Calculated properties

Crystal; Symmetry; Functional; Remark; Result
Zn2OSe; I-42d, tetragonal; DFT-PBEsol; -; hole conductivity effective mass (directional harmonic mean) 0.244 m0
LaInZnTe3; P21/m; vdW-DF2; -; hole conductivity effective mass (directional harmonic mean) 0.528 m0
Ag2AlGaTe4; P21; DFT (r2SCAN); -; "hole conductivity effective mass (directional harmonic mean) 0.775 m0; E_mix (ref. AgGaTe2 and AgAlTe2, both P21/c) 1.303 meV/atom"
Pb2AuI7; P-1, triclinic; DFT (r2SCAN); doubtful; hole conductivity effective mass (directional harmonic mean) 1.745 m0
CsTiSe2; C2/c; DFT (r2SCAN); doubtful; hole conductivity effective mass (directional harmonic mean) 4.037 m0
Pb3SrO4; Cmmm, orthorhombic; TASK; doubtful; hole conductivity effective mass (directional harmonic mean) 0.205 m0
CsAgTeCl6; P312; HISS; doubtful; hole conductivity effective mass (directional harmonic mean) 4.268 m0
ordered K0.5Na1.5O; Imma, orthorhombic; DFT-PBEsol; doubtful; hole conductivity effective mass (directional harmonic mean) 4.744 m0
BaSrMn2F12; R-3m, rhombohedral; DFT (r2SCAN); doubtful; hole conductivity effective mass (directional harmonic mean) 4.714 m0
LaNiO6I; P312, trigonal; r2SCAN+rVV10; doubtful; hole conductivity effective mass (directional harmonic mean) 4.038 m0
Li2Ba2ZrS5; C2/m, monoclinic; rVV10; -; hole conductivity effective mass (directional harmonic mean) 0.647 m0
AgHg2AlS4; I-42m, tetragonal; vdW-DF3-opt1; doubtful; hole conductivity effective mass (directional harmonic mean) 1.074 m0